Simulation summary

Calculations on monoclinic GeTaN3 [No. 12] with DFT (r2SCAN) yield an ε_∞ of 8.26, a lowest optical phonon frequency at Γ of -37 cm^-1 and a maximum zone-center phonon frequency with LO-TO splitting of 881 cm^-1.
With DFT (r2SCAN), we obtain for SnAs2Se4 [R-3m] an ε_∞ of 32.02.
Measurements on MoSe2 (P63/mmc) find an electronic permittivity of 17.1 (2H, in the basal plane, infrared reflectivity). With HSE06+D3, we obtain for hexagonal MoSe2 [No. 194] an ε_∞ of 13.32, a lowest optical phonon frequency at Γ of 36 cm^-1 and a maximum zone-center phonon frequency with LO-TO splitting of 378 cm^-1.
Calculations on K2Zr3OF12 [R-3m] with DFT (r2SCAN) yield an ε_∞ of 2.49, a wavenumber of the softest optical phonon of 56 cm^-1, a maximum zone-center phonon frequency with LO-TO splitting of 688 cm^-1 and a Pekar factor 1/ε_∞ − 1/ε_0 of 0.300.
Calculations on tetragonal ZnTa2O6 [No. 136] with DFT (r2SCAN) yield an ε_∞ of 5.10, a lowest optical phonon frequency at Γ of 28 cm^-1 and a maximum zone-center phonon frequency with LO-TO splitting of 890 cm^-1.
Calculations on La2W3O12 [Pbcn] with DFT (r2SCAN) yield an ε_∞ of 2.60, a lowest optical phonon frequency at Γ of 24 cm^-1 and a maximum zone-center phonon frequency with LO-TO splitting of 1001 cm^-1.
Calculations on tetragonal YBiV2O8 [No. 82] with DFT (r2SCAN) yield an ε_∞ of 5.54, a lowest optical phonon frequency at Γ of 79 cm^-1, a maximum zone-center phonon frequency with LO-TO splitting of 903 cm^-1 and an average frequency ω_avg of the polar lattice vibrations of 100 cm^-1.
Calculations on monoclinic RbOH·H2O [No. 8] with DFT (r2SCAN) yield an ε_∞ of 2.30, a lowest optical phonon frequency at Γ of 111 cm^-1 and a maximum zone-center phonon frequency with LO-TO splitting of 3593 cm^-1.
With DFT (r2SCAN), we obtain for orthorhombic CsPbPS4 [No. 62] an ε_∞ of 4.97.
Calculations on tetragonal BaAgCuS2 [No. 119] with DFT (r2SCAN) yield an ε_∞ of 7.37, a wavenumber of the softest optical phonon of -68 cm^-1 and a maximum zone-center phonon frequency with LO-TO splitting of 276 cm^-1.
With DFT (r2SCAN), we obtain for rhombohedral B6O [No. 166] an ε_∞ of 5.59, a wavenumber of the softest optical phonon of 383 cm^-1, a maximum zone-center phonon frequency with LO-TO splitting of 1152 cm^-1 and a wavenumber span over which the real part of the dielectric function ε_1 is negative, within 770 to 1250 cm⁻¹ of 1 cm^-1.
With DFT (r2SCAN), we obtain for spinel-type BeP2N4 an ε_∞ of 5.02, a lowest optical phonon frequency at Γ of 338 cm^-1 and a maximum zone-center phonon frequency with LO-TO splitting of 1065 cm^-1.